Simulation summary

compound & space group & case & theory & result \\
\hline
monoclinic MnSe2O6 & P2_1/c & +3% uniaxial strain along [001], other dimensions held & PBEsol & magnetic moment 0.33 μB/atom \\
orthorhombic AlMn2O4 & Imma & - & PBE & density of states within about 0.4 eV of the Fermi level 0.360 states/eV per atom; largest spin moment on one atom 3.571 μB \\
gamma-indium monoselenide & - & -0.5% biaxial strain in the (0001) plane & PET-MAD-S 1.6+D3(BJ) (machine-learned potential) & lowest optical phonon at the zone centre (negative if imaginary) 36.35 cm⁻¹ \\
trigonal ordered PtS1.4Se0.6 & P3m1 & +0.8% uniaxial strain along [1-100] & rev-vdW-DF2 & mean transverse strain -0.351 % \\
tetragonal AlScBi2O6 & P4/mmm & at 8 GPa & r2SCAN & electron effective mass 0.19 m_e \\
Si2CGe & I-42d & +2% biaxial strain in the (001) plane, other dimensions held & PBE0@PBE & calculated smallest direct gap 1.567 eV \\
orthorhombic MnS2 (manganese disulfide) & Pnnm & -1.5% uniaxial strain along [100] & PBE & magnetic moment 0.00 μB/atom \\
tetragonal MgSnO2 & P4mm & - & PBE+D3(BJ) & volume 17.1 Å³/atom \\
TaNb3C4 & Pmm2 & +1.2% biaxial strain in the (100) plane & PBEsol & lattice constant a 3.099 Å; lattice constant b 10.80 Å; lattice constant c 5.472 Å; density 9.207 g/cm³; mean distance to the nearest neighbour 2.220 Å; shortest distance from Nb to its first shell of neighbours 2.189 Å \\
monoclinic ordered W0.75Mo0.25Ge0.25Si1.75 & Cm & -1.2% biaxial strain in the (001) plane & LDA & density of states within about 0.4 eV of the Fermi level 0.133 states/eV per atom \\
trigonal Al2NP & P3m1 & +2% biaxial strain in the (0001) plane & PBEsol+D3(BJ) & calculated band gap 0.00 eV \\
SrCaSn2O6 & P4/mmm & - & PBE & density 5.600 g/cm³; mean distance to the nearest neighbour 2.212 Å; lattice constant a 5.783 Å; lattice constant c 4.088 Å; mean distance from the Sn site to its 6 nearest neighbours 2.045 Å \\